{"compound": "L12 FeNi3", "system": "substitutional Cd on the Ni site (CdNi), 1 out of 24", "method": "r²SCAN", "electronic DOS in a window of about ±0.4 eV centered on the Fermi energy [states/eV per atom]": 0.643, "spin polarisation in the vicinity of the Fermi level [%]": -58.80, "largest atomic spin magnetic moment [μ_B]": 3.142}
{"compound": "GaIn3Se4", "space_group": "Cm", "system": "substitutional Hg on the In site (HgIn) (site 3 of 3), 1 out of 12", "method": "rVV10", "remark": "doubtful: it relaxed to a cell whose proportions differ from the given one's by over 8%", "computed HOMO-LUMO gap [eV]": 0.000}
{"compound": "ZrPd6Si4", "space_group": "P-6m2", "system": "Pt substituting for Pd (11-fold site), 1 in 36", "method": "PET-OMat-S (machine-learned potential)", "substitution energy [eV]": -0.15}
{"compound": "PdScY", "space_group": "P31m", "system": "neutral Sc-site vacancy (VSc), 27-site supercell", "method": "HSE", "electronic DOS in a window of about ±0.4 eV centered on the Fermi energy [states/eV per atom]": 0.823}
{"compound": "La2AuAl6Ge4", "space_group": "R-3m", "system": "(10-11) surface, 11.0 Å film", "method": "GGA-PBEsol", "remark": "doubtful", "electronic DOS in a window of about ±0.2 eV centered on the Fermi energy [states/eV per atom]": 0.369}
{"compound": "(10-10) AgAl4Ge2Y surface", "space_group": "R-3m", "system": "3.6 Å thin film", "method": "r²SCAN", "surface energy per unit area [J/m^2]": 1.20}
{"compound": "(100) CdSe surface", "space_group": "Pmmn", "system": "8.6 Å thin film", "method": "DFT-LDA", "conduction band minimum below the vacuum level [eV]": 4.73, "measured": "CdSe (hexagonal, P63mc): electron affinity = 4.95 eV"}
{"compound": "GaN2PZr4", "space_group": "P-6m2", "method": "r²SCAN", "unit cell dimension a [angstrom]": 3.344, "cell parameter along the c axis [angstrom]": 12.96}
{"compound": "Ga4AlPSb4", "space_group": "Imm2", "system": "(100) surface, 8.5 Å film", "method": "rev-vdW-DF2", "ionization potential [eV]": 4.61}
{"compound": "NiAs-type PtSn", "space_group": "P6_3/mmc", "system": "substitutional Si on the Pt site (SiPt), 1 out of 16", "method": "r2SCAN-L", "remark": "doubtful: it includes the strain energy of another functional's geometry", "substitution energy [eV]": 2.17}
{"compound": "AuAlSeS", "space_group": "Cm", "method": "HSE", "mean atomic volume [Å³/atom]": 21.2}
{"compound": "(11-20) CrIr surface", "space_group": "P-6m2", "system": "9.3 Å thin film", "method": "HSE", "electronic DOS in a window of about ±0.2 eV centered on the Fermi energy [states/eV per atom]": 0.604}
{"compound": "BGaP2", "space_group": "P3m1", "method": "HSE", "unit cell dimension a [angstrom]": 3.502, "cell parameter along the c axis [angstrom]": 11.84, "theoretical density [g/cm³]": 3.761, "mean nearest-neighbor separation [angstrom]": 2.099, "minimum distance between any two atoms [angstrom]": 1.974}
{"compound": "BaScAu", "space_group": "P4/nmm", "system": "(101) surface, 12.1 Å film", "method": "r2SCAN+SOC", "electronic DOS in a window of about ±0.2 eV centered on the Fermi energy [states/eV per atom]": 1.298}
{"compound": "AgGeInSe4", "space_group": "I-4", "system": "neutral In-site vacancy (VIn), 35-site supercell", "method": "mTASK", "total magnetic moment per cell [μ_B]": 1, "largest atomic spin magnetic moment [μ_B]": 0.306}
{"compound": "(11-20) Br6CsPbTl surface", "space_group": "P312", "system": "11.3 Å thin film", "method": "HSE", "surface energy per unit area [J/m^2]": 0.07}
{"compound": "As3In5PSb", "space_group": "C2", "system": "substitutional S on the As site (SAs) (site 2 of 3), 1 out of 9", "method": "GGA-PBEsol", "substitution energy [eV]": -0.06}
{"compound": "AgBS2", "space_group": "P2_1", "method": "DFT-LDA", "lowest ω_opt(Γ) (< 0 if imaginary) [1/cm]": 53.33}
{"compound": "HfNi5Sc4", "space_group": "P4/mmm", "method": "GGA-PBEsol", "remark": "without LO-TO splitting", "highest optical phonon frequency at Γ [1/cm]": 263}
{"compound": "(100) AsGa3In2Sb4 surface", "space_group": "Imm2", "system": "8.7 Å thin film", "method": "GGA-PBEsol", "surface energy per unit area [J/m^2]": 0.48}
{"compound": "AgCo2Ru", "space_group": "P3m1", "method": "r²SCAN", "magnetic moment [Bohr magnetons per atom]": 0.85}
{"compound": "Cl4Cs2I2Nb", "space_group": "I4/mmm", "system": "neutral I-site vacancy (VI), 36-site supercell", "method": "r2SCAN-L", "electronic DOS in a window of about ±0.4 eV centered on the Fermi energy [states/eV per atom]": 0.846}
{"compound": "(100) Cd3Mg2Se2Te3 surface", "space_group": "I-4m2", "system": "8.9 Å thin film", "method": "GGA-PBEsol", "surface energy per unit area [J/m^2]": 0.32}
{"compound": "CdS5SeZn5", "space_group": "Cm", "system": "neutral Zn-site vacancy (VZn) (site 1 of 5), pure-element reservoirs, 36-atom supercell", "method": "PET-OMat-S+D3(BJ) (machine-learned potential)", "formation energy E_f [eV]": 3.45}